Calculated properties

With r²SCAN, we obtain for the magnesium zinc neptunium oxide Mg₂ZnNpO₆ (#146) a ΔH_f of -2.69 eV per atom.

With r2SCAN+rVV10, we obtain for BeHCl (#36) a ΔH_f of -0.90 eV per atom.

Calculations on CdTaSbO₆ (#163) with r²SCAN yield a ΔH_f of -2.09 eV per atom.

With r²SCAN, we obtain for the strontium rhodium hafnium oxide Sr₄Rh₂HfO₉ (#150) a ΔH_f of -2.62 eV per atom.

With r²SCAN, we obtain for BaAg₃Ga intermetallic (#74) a ΔH_f of -0.22 eV per atom.

With r²SCAN, we obtain for Ca₂Al₇ intermetallic (#166) a ΔH_f of -0.22 eV per atom.

Calculations on La₄IrSn intermetallic (#15) with r²SCAN yield a ΔH_f of -0.65 eV per atom.

With r²SCAN, we obtain for the dysprosium nickel arsenide DyNi₄As₂ (#136) a ΔH_f of -0.66 eV per atom.

Calculations on Cs₂USe₂Br₂ (#139) with r2SCAN+rVV10 yield a ΔH_f of -1.78 eV per atom.

Calculations on Ba3AlF9 (Pnma) with r²SCAN yield a ΔH_f of -4.13 eV per atom.

Calculations on Nb₄BTe₅ (#12) with r²SCAN yield a ΔH_f of -0.57 eV per atom.

Calculations on CaTaIr₂Al intermetallic (#119) with r²SCAN yield a ΔH_f of -0.74 eV per atom.

With r2SCAN+rVV10, we obtain for C2H4CdIN5 (P21/c) a ΔH_f of -0.21 eV per atom.

With r2SCAN+rVV10, we obtain for the potassium barium bromide KBa₂Br₅ (#71) a ΔH_f of -2.30 eV per atom.

Calculations on SrCuP2O7 (P21/c) with r2SCAN+U yield a ΔH_f of -2.54 eV per atom.

With r2SCAN+rVV10, we obtain for the palladium titanium telluride PdTiTe₂ (#14) a ΔH_f of -0.68 eV per atom.

Calculations on CsCu₃Zn₂V₂O₁₀Cl (#5) with r²SCAN yield a ΔH_f of -1.77 eV per atom.

With r²SCAN, we obtain for NiPd₈Au₂ intermetallic (#2) a ΔH_f of -0.03 eV per atom.

Calculations on La₂Au₆Zn intermetallic (#164) with r²SCAN yield a ΔH_f of -0.67 eV per atom.

With r²SCAN, we obtain for HfTiRh₂Bi₂ intermetallic (#6) a ΔH_f of -0.66 eV per atom.

With r²SCAN, we obtain for Nb5Cr4Fe (P4/mmm) a ΔH_f of 0.14 eV per atom.

With r²SCAN, we obtain for the rhodium iridium boride Rh₅IrB₄ (#12) a ΔH_f of -0.33 eV per atom.

Calculations on C₁₀H₇ClN₂ (#14) with r2SCAN+rVV10 yield a ΔH_f of 0.01 eV per atom.

With r²SCAN, we obtain for Ca₄RhCu intermetallic (#15) a ΔH_f of -0.21 eV per atom.